Calculated properties

According to r2SCAN with HSE06 band edges, the Mg/AlGaN2(000-1) interface (remark: this method failed its lab check) has an electron barrier of 2.55 eV and a hole barrier of 1.64 eV.